First-principles data

## cubic RbK2P (rubidium potassium phosphide) (Fm-3m, No. 225), (110) surface plane, 8.4 Å film
MS1 results
remark: doubtful: it includes the strain energy of another functional's geometry
surface formation energy: 0.31 J m-2

## TaSi2 (P3112), Be substituting for Si, 1 in 18
PET-OMat-S (machine-learned potential) results
substitution energy: 0.58 eV

## Pt8Au (I4/mmm), neutral Au-on-Pt antisite (next to 2 Au and 10 Pt), 27-atom cell
TASK results
DOS near E_F (about ±0.4 eV): 1.309 states/eV per atom

## orthorhombic ScPdSi (scandium palladium silicide) (Pnma, No. 62), (001) surface plane, 11.2 Å film
DFT-r2SCAN results
mean nearest-neighbor separation: 2.558 Å
film thickness measured between the outermost atomic centers: 9.803 Å
shortest nearest-neighbor distance: 2.424 Å

## MoIr3 (P63/mmc), (0001) surface, 8.7 Å film
DFT-r2SCAN results
DOS near E_F (about ±0.2 eV): 0.721 states/eV per atom

## monoclinic Ru3Pt2Ag intermetallic (Cm, No. 8), (010) surface plane, 4.1 Å film
DFT-PBEsol results
DOS near E_F (about ±0.2 eV): 1.526 states/eV per atom

## trigonal InGaSeTe (P3m1, No. 156), isolated sheet, 1 layer
rVV10 results
remark: doubtful
valence band maximum below the vacuum level: 5.52 eV

## Hf2NbZr3GeSi2 (Amm2)
optB88-vdW results
remark: doubtful: it includes the strain energy of another functional's geometry
ΔE_f: -0.56 eV per atom

## orthorhombic MgCd2Te3 (magnesium cadmium telluride) (Cmc2_1, No. 36), (110) surface plane, 13.5 Å film
DFT-HSE06 results
electron affinity χ: 3.50 eV

## ScNi3B2 (Imma), neutral Ni vacancy (4-fold site), 36-atom cell
DFT-HSE06 results
DOS near E_F (about ±0.4 eV): 0.333 states/eV per atom

## monoclinic tin carbide (P2/m, No. 10)
DFT-r2SCAN results
volume per atom: 23.0 Å^3/atom

## hexagonal CsMo3S3 (cesium molybdenum sulfide) (P6_3/m, No. 176)
DFT-r2SCAN results
unit-cell edge length a: 9.417 Å
c-axis lattice parameter: 4.428 Å
mass density: 5.047 g/cm3
mean nearest-neighbor separation: 2.651 Å
shortest nearest-neighbor distance: 2.488 Å
expt.: a = 9.27, c = 4.419 Å (Tl2Mo6Se6 type, powder, X-ray diffraction)

## tetragonal InAlS2 (indium aluminum sulfide) (I4/mcm, No. 140), (100) surface plane, 3.9 Å film
DFT-HSE06 results
valence band maximum below the vacuum level: 6.02 eV

## trigonal La2Ir intermetallic (P-3m1, No. 164), neutral H at an interstitial site, 27-atom cell
DFT-r2SCAN results
DOS near E_F (about ±0.4 eV): 0.747 states/eV per atom

## tetragonal Ba5Bi2O2 (barium bismuth oxide) (P4/mmm, No. 123)
DFT-r2SCAN results
unit-cell edge length a: 5.394 Å
c-axis lattice parameter: 10.67 Å

## CsAgCl2 (P4/nmm)
DFT-PBEsol results
ΔE_f: -1.26 eV per atom

## orthorhombic GaBiO4 (gallium bismuth oxide) (Cmmm, No. 65), N substitutional on O (next to 1 Bi and 2 Ga), 1 in 16
MS-B86bl results
total spin magnetic moment of the cell: 1 Bohr magnetons
largest local magnetic moment (spin contribution): 0.631 Bohr magnetons

## orthorhombic CaCoGa4 intermetallic (Pmma, No. 51)
SevenNet-l3i5 (machine-learned potential) results
lowest ω_opt(Γ) (< 0 if imaginary): 55.29 cm-1

## tetragonal Cs2AgPbBrCl5 (I4, No. 79)
DFT-PBEsol results
aggregate compressional wave velocity V_P: 3.179 km s⁻¹
S-wave velocity of the polycrystalline material: 1.573 km s⁻¹
elastic-constant Debye temperature T_D: 168.2 K

## rhombohedral silver tantalate (R-3c, No. 167), neutral Ta-site vacancy, 40-atom cell
DFT-PBEsol results
calculated largest energy gap near the Fermi level: 1.389 eV
calculated energy of the lowest unoccupied state relative to the highest occupied state: 0.044 eV

## tetragonal VMo2 intermetallic (I4/mmm, No. 139), (001) surface plane, 9.2 Å film
DFT-r2SCAN results
workfunction: 4.00 eV

## Pb4S2SeTe (C2/m), (100) surface, 21.1 Å film
DFT-PBEsol results
valence band maximum below the vacuum level: 5.16 eV

## orthorhombic WNiAl intermetallic (Cmmm, No. 65)
SOGGA results
DOS near E_F (about ±0.2 eV): 0.634 states/eV per atom

## rhombohedral VTe2H (R3m, No. 160)
PET-OMat-S+D3(BJ) (machine-learned potential) results
G_VRH: 35.05 GPa
Young's modulus (Voigt–Reuss–Hill average): 87.67 GPa
elastic modulus C11: 146.9 GPa
elastic modulus C12: 42.81 GPa
elastic modulus C13: 26.02 GPa
elastic modulus C33: 76.18 GPa